Calculated properties

Calculations on ZrTiPd₂ [P2₁/m, No. 11] with r2SCAN yield a volume per atom of 17.0 Å³ per atom.

Calculations on Y₂Ni₂Te [P6̄m2, No. 187] with r2SCAN yield a volume per atom of 22.2 Å³ per atom.

With r2SCAN, we obtain for Mn2FeGeC [C2/m] a volume per atom of 12.3 Å³ per atom.

With r2SCAN, we obtain for Ca₂NiIrSb₂ [Ibam, No. 72] a volume per atom of 22.3 Å³ per atom.

Calculations on Ba₄YNp₃O₁₂ [C2/m, No. 12] with r2SCAN+U yield a volume per atom of 16.9 Å³ per atom.

Calculations on CaPd6Si4 [P-6m2] with r2SCAN yield a volume per atom of 15.3 Å³ per atom.

Calculations on La₂ScS₃ [P3̄m1, No. 164] with r2SCAN yield a volume per atom of 22.7 Å³ per atom.

With r2SCAN, we obtain for Cd₃PtO₂(BO₃)₂ [C2/m, No. 12] a volume per atom of 11.6 Å³ per atom.

With r2SCAN, we obtain for YPdIn₆ [P4/mmm, No. 123] a volume per atom of 24.6 Å³ per atom.

With r2SCAN+rVV10, we obtain for Pd₂GaTe₃ [P3̄m1, No. 164] a volume per atom of 23.6 Å³ per atom.

With r2SCAN, we obtain for SrMg₂RhGa [P4/mmm, No. 123] a volume per atom of 24.0 Å³ per atom.

Calculations on Fe2NiIr3 [Cmmm] with r2SCAN yield a volume per atom of 13.0 Å³ per atom.

Calculations on Bi3SiO7 [P63] with r2SCAN yield a volume per atom of 13.9 Å³ per atom.

With r2SCAN, we obtain for AgAuBr2F3 [P-1] a volume per atom of 21.6 Å³ per atom.

Calculations on YFeC₂ [Cc, No. 9] with r2SCAN yield a volume per atom of 12.3 Å³ per atom.

With r2SCAN+rVV10, we obtain for La₈GeSe₃S₄ [R3̄m, No. 166] a volume per atom of 27.0 Å³ per atom.

Calculations on La₉Al₃N₂ [P3̄m1, No. 164] with r2SCAN yield a volume per atom of 28.0 Å³ per atom.

With r2SCAN, we obtain for VW₃Cr₂B₄ [Amm2, No. 38] a volume per atom of 10.3 Å³ per atom.

Calculations on CsNaV₂Cl₈ [R3̄, No. 148] with r2SCAN+U+rVV10 yield a volume per atom of 28.1 Å³ per atom.

Calculations on La₂Ru₂In₃ [P1̄, No. 2] with r2SCAN yield a volume per atom of 23.5 Å³ per atom.

With r2SCAN+rVV10, we obtain for NaYbCl₄ [P2/c, No. 13] a volume per atom of 26.0 Å³ per atom.

With r2SCAN+rVV10, we obtain for LiSn₂SbTe₄ [P2/m, No. 10] a volume per atom of 29.6 Å³ per atom.

Calculations on NaBaPuCl₆ [P3̄1c, No. 163] with r2SCAN+rVV10 yield a volume per atom of 31.3 Å³ per atom.

With r2SCAN, we obtain for NbVW₆ [P4/mmm, No. 123] a volume per atom of 15.8 Å³ per atom.